Computed values

hydroxylated monoclinic HfO2(-111) with 2.3 terminal and 2.3 bridging OH/nm², reaction O-SiH2(NEt2)* + H2O → O-SiH2(OH)* + HNEt2 (co-reactant's ligand exchange; following O-H* + SiH2(NEt2)2 → O-SiH2(NEt2)* + HNEt2; the grafted Si is bonded to one O of the surface), 1.31 nm² slab cell by RPBE//r2SCAN+rVV10 (remark: not checked against measurements; the by-product is still bonded) -> pre-desorption reaction energy, from separated reactants to adsorbed products -0.27 eV, E_des of the gaseous product -1.01 eV